Calculated properties

## YNiSb (F-43m)
r²SCAN results
formation energy per atom: -0.99 eV/atom

## Al2CTi6 (Fm-3m)
OFR2 results
remark: the magnetic order is undecided
net magnetization: 0.23 μ_B/atom

## Pd4Ti3Zn4 (Immm)
r²SCAN results
largest local moment: 0.43 μ_B
spontaneous magnetization: 0.00 T
absolute spin polarisation at the Fermi level: 0.00 %
energy change from FM to the most stable non-FM ordering: -7 meV per magnetic atom

## BaSrLaBiO6 (P-1)
HSE06 results
net magnetization: 0.00 μ_B/atom